DFT results

* CaAl2Si2-type BaMg2As2 in P-3m1: DFT (PBEsol) bulk modulus B$_0$ 49 GPa